{"formula": "θ-Al2O3", "sg": "C2/m", "case": "(100) surface, 11.6 Å film", "xc": "DFT-r2SCAN", "E_vac − E_CBM [eV]": 1.9, "experiment": "Al2O3 (amorphous): electron affinity 3 eV"}